Calculated properties

1. Ni₂PaH₆ in P6/mmm: r2SCAN meta-GGA plasma energy 2.91 eV, rms electron group velocity at E_F 3.53 ×10⁵ m/s, ρλ 23.0 ×10⁻¹⁶ Ω m², min. plasma freq. 2.55 eV, ω_p,max 3.52 eV, ρλ along the most favorable axis 14.0 ×10⁻¹⁶ Ω m²
2. Mg4Pt7Ga6 in Im-3m: r2SCAN meta-GGA plasma energy 5.00 eV, rms electron group velocity at E_F 6.99 ×10⁵ m/s, ρλ 14.2 ×10⁻¹⁶ Ω m²
3. CuNi₂ in P3̄m1: r2SCAN meta-GGA plasma energy 6.71 eV, rms electron group velocity at E_F 3.97 ×10⁵ m/s, ρλ 5.92 ×10⁻¹⁶ Ω m², min. plasma freq. 6.34 eV, ω_p,max 6.89 eV, ρλ along the most favorable axis 5.55 ×10⁻¹⁶ Ω m²
4. SnRhSc₂ in P4/mmm: r2SCAN meta-GGA plasma energy 4.02 eV, rms electron group velocity at E_F 4.94 ×10⁵ m/s, ρλ 16.1 ×10⁻¹⁶ Ω m², min. plasma freq. 3.86 eV, ω_p,max 4.31 eV, ρλ along the most favorable axis 14.5 ×10⁻¹⁶ Ω m²
5. Ga₃ScY in Cmcm: r2SCAN meta-GGA plasma energy 2.98 eV, rms electron group velocity at E_F 4.02 ×10⁵ m/s, ρλ 24.5 ×10⁻¹⁶ Ω m², min. plasma freq. 1.96 eV, ω_p,max 3.71 eV, ρλ along the most favorable axis 16.1 ×10⁻¹⁶ Ω m²
6. YbPdC₂O₆ in P1̄: r2SCAN meta-GGA plasma energy 0.55 eV, rms electron group velocity at E_F 0.55 ×10⁵ m/s, ρλ 102 ×10⁻¹⁶ Ω m², min. plasma freq. 0.35 eV, ω_p,max 0.72 eV, ρλ along the most favorable axis 65.1 ×10⁻¹⁶ Ω m²
7. CeEuAu2 in P21/m: r2SCAN meta-GGA plasma energy 2.83 eV, rms electron group velocity at E_F 3.09 ×10⁵ m/s, ρλ 21.3 ×10⁻¹⁶ Ω m², min. plasma freq. 2.58 eV, ω_p,max 2.99 eV, ρλ along the most favorable axis 20.0 ×10⁻¹⁶ Ω m²
8. Cu₂La₂AsO₂Se in P4mm: r2SCAN meta-GGA plasma energy 2.45 eV, rms electron group velocity at E_F 4.58 ×10⁵ m/s, ρλ 37.9 ×10⁻¹⁶ Ω m², min. plasma freq. 0.37 eV, ω_p,max 2.99 eV, ρλ along the most favorable axis 25.5 ×10⁻¹⁶ Ω m²
9. Pt₂Y₇Se₂ in Imm2: r2SCAN meta-GGA plasma energy 2.02 eV, rms electron group velocity at E_F 2.33 ×10⁵ m/s, ρλ 31.4 ×10⁻¹⁶ Ω m², min. plasma freq. 0.83 eV, ω_p,max 3.20 eV, ρλ along the most favorable axis 13.4 ×10⁻¹⁶ Ω m²
10. Rh₂KSbP in I4mm: r2SCAN meta-GGA plasma energy 3.23 eV, rms electron group velocity at E_F 5.79 ×10⁵ m/s, ρλ 27.8 ×10⁻¹⁶ Ω m², min. plasma freq. 1.11 eV, ω_p,max 3.87 eV, ρλ along the most favorable axis 19.3 ×10⁻¹⁶ Ω m²
11. SnAgSr₂ in Fm3̄m: r2SCAN meta-GGA plasma energy 3.59 eV, rms electron group velocity at E_F 4.59 ×10⁵ m/s, ρλ 21.8 ×10⁻¹⁶ Ω m²
12. Ni2GaSi in P4/mmm: r2SCAN meta-GGA plasma energy 6.24 eV, rms electron group velocity at E_F 8.42 ×10⁵ m/s, ρλ 11.1 ×10⁻¹⁶ Ω m², min. plasma freq. 5.21 eV, ω_p,max 6.69 eV, ρλ along the most favorable axis 9.57 ×10⁻¹⁶ Ω m²
13. CoMnB in Pmma: r2SCAN meta-GGA plasma energy 3.30 eV, rms electron group velocity at E_F 3.42 ×10⁵ m/s, ρλ 16.4 ×10⁻¹⁶ Ω m², min. plasma freq. 2.89 eV, ω_p,max 3.97 eV, ρλ along the most favorable axis 11.0 ×10⁻¹⁶ Ω m²
14. Ti2NiPdAu2Al2 in P-4m2: r2SCAN meta-GGA plasma energy 4.30 eV, rms electron group velocity at E_F 4.33 ×10⁵ m/s, ρλ 12.1 ×10⁻¹⁶ Ω m², min. plasma freq. 4.17 eV, ω_p,max 4.36 eV, ρλ along the most favorable axis 11.8 ×10⁻¹⁶ Ω m²
15. Al₇Ni₁₆Zr₆ in Fm3̄m: r2SCAN meta-GGA plasma energy 2.32 eV, rms electron group velocity at E_F 1.89 ×10⁵ m/s, ρλ 18.9 ×10⁻¹⁶ Ω m²
16. Sr2IrZn3Sn4 in P-4m2: r2SCAN meta-GGA plasma energy 4.87 eV, rms electron group velocity at E_F 7.40 ×10⁵ m/s, ρλ 16.6 ×10⁻¹⁶ Ω m², min. plasma freq. 3.16 eV, ω_p,max 5.53 eV, ρλ along the most favorable axis 13.3 ×10⁻¹⁶ Ω m²